{"formula": "As3Sb", "sg": "Pm", "case": "[001] axis strained uniaxially by -0.8%", "xc": "PBEsol", "distance from Sb to its farthest first-shell neighbor [angstrom]": 3.034, "⟨ε⊥⟩ [%]": 0.087}